DFT results

crystal; symmetry; experiment; theory; remark; result
Al2GeS4; Cccm; -; r2SCAN; has imaginary modes; "high-frequency dielectric constant 7.67; optical refractive index 2.77; Δn 0.275; normal-incidence reflectivity from ε_∞ 0.220; electronic polarisability 24.1 Å³ per formula unit; highest longitudinal-optic (LO) polar mode frequency 514 cm^-1"
Ba2Sr2Bi2S; I4/mmm; -; HSE06; -; "high-frequency dielectric constant 8.75; optical refractive index 2.96; Δn 0.152; normal-incidence reflectivity from ε_∞ 0.245; electronic polarisability 47.9 Å³ per formula unit"
Tb2O3; C2/m; "Tb2O3 (Ia-3): refractive index = 1.94 (ceramic); Tb2O3 (cubic C-type, Ia-3): electronic permittivity = 4.5"; HSE06; -; "high-frequency dielectric constant 3.92; optical refractive index 1.98; Δn 0.038; normal-incidence reflectivity from ε_∞ 0.108; electronic polarisability 8.22 Å³ per formula unit"
SrCd2As2; P-3m1; -; r²SCAN and r²SCAN+rVV10; -; "high-frequency dielectric constant 11.3; ε_ion 7.97; optical refractive index 3.36; Δn 0.229; normal-incidence reflectivity from ε_∞ 0.293; electronic polarisability 23.5 Å³ per formula unit"
Hg2P3Cl; C2/c; -; r2SCAN; -; "high-frequency dielectric constant 9.89; ε_ion 8.76; optical refractive index 3.14; Δn 0.241; normal-incidence reflectivity from ε_∞ 0.268; electronic polarisability 23.9 Å³ per formula unit"
Mg2SnSiAs4; I-4; -; r²SCAN and r²SCAN+rVV10; -; "high-frequency dielectric constant 9.18; ε_ion 2.31; optical refractive index 3.03; Δn 0.107; normal-incidence reflectivity from ε_∞ 0.254; electronic polarisability 35.3 Å³ per formula unit"
LaF3; P6_3cm; LaF3 (P-3c1): refractive index = 1.6 (approximate); HSE06; -; "high-frequency dielectric constant 2.64; optical refractive index 1.62; Δn 0.006; normal-incidence reflectivity from ε_∞ 0.056; electronic polarisability 4.61 Å³ per formula unit"
CdSiAsP; Cc; -; HSE06; -; "high-frequency dielectric constant 9.76; optical refractive index 3.12; Δn 0.049; normal-incidence reflectivity from ε_∞ 0.265; electronic polarisability 16.0 Å³ per formula unit"